| Compound | Symmetry | System | Functional | Result |
|---|---|---|---|---|
| Ba₂Br₂O | Ibam | - | MACE-MPA-0 (machine-learned potential) | lowest optical phonon at the zone centre (negative if imaginary) 42.28 cm⁻¹ |
| CHgOSn | R3m | - | WC | lowest optical phonon at the zone centre (negative if imaginary) 39.68 cm⁻¹ |
| NbSe₂ (niobium(IV) selenide) | - | two-dimensional crystal | DFT (PBEsol) | lowest optical phonon at the zone centre (negative if imaginary) 122.6 cm⁻¹ |
| Cd₂Cu₂HgMgO₆ | Cm | - | SevenNet-l3i5 (machine-learned potential) | lowest optical phonon at the zone centre (negative if imaginary) 25.33 cm⁻¹ |
| Al4TeSe2S | P3m1 | - | PBE+D3(BJ) | lowest optical phonon at the zone centre (negative if imaginary) 22.90 cm⁻¹ |
| CsSeTeTi | Pmm2 | - | MACE-MPA-0 (machine-learned potential) | lowest optical phonon at the zone centre (negative if imaginary) 16.81 cm⁻¹ |
| LiPbI₃ (lithium lead triiodide) | Pm3̄m | - | DFT-LDA | lowest optical phonon at the zone centre (negative if imaginary) -150.2 cm⁻¹ |
| Na3CaLuSe4 | P-43m | - | DFT (PBEsol) | lowest optical phonon at the zone centre (negative if imaginary) 35.68 cm⁻¹; mean electronic relative permittivity 4.364; long-wavelength refractive index (mean over directions) 2.089; birefringence (extraordinary less ordinary index) 0.000 |
| As₄CdSSc₄ | R3m | - | PET-OMat-S+D3(BJ) (machine-learned potential) | lowest optical phonon at the zone centre (negative if imaginary) 12.89 cm⁻¹ |
| wurtzite cuprous iodide | - | - | r2SCAN meta-GGA | lowest optical phonon at the zone centre (negative if imaginary) 36.58 cm⁻¹ |
| CdHg₃S₃Te | Pmm2 | - | PET-OMat-S (machine-learned potential) | lowest optical phonon at the zone centre (negative if imaginary) -112.8 cm⁻¹ |
| Sn4C3Ge | P-43m | - | DFT (PBE) | lowest optical phonon at the zone centre (negative if imaginary) 90.31 cm⁻¹ |
| AlB2-type molybdenum diboride | - | - | BLYP | lowest optical phonon at the zone centre (negative if imaginary) 239.3 cm⁻¹ |
| Ag₅Cl₂PS₄ | Amm2 | shear strain of +2.25% between the [001] and [100] directions | DFT (PBEsol) | lowest optical phonon at the zone centre (negative if imaginary) 22.89 cm⁻¹; mean electronic relative permittivity 7.000; long-wavelength refractive index (mean over directions) 2.646 |
| Cd₂SSe | P3m1 | +2% uniaxial deformation along [0001] | DFT (PBE) | lowest optical phonon at the zone centre (negative if imaginary) 37.95 cm⁻¹ |
| L10 CoNi | P4/mmm | - | DFT (PBEsol) | lowest optical phonon at the zone centre (negative if imaginary) 204.1 cm⁻¹ |